When YInPb2O7 [Imma] (on the lattice of YInRu2O7) is calculated with BLYP, the computed bandgap energy is 0.97 eV.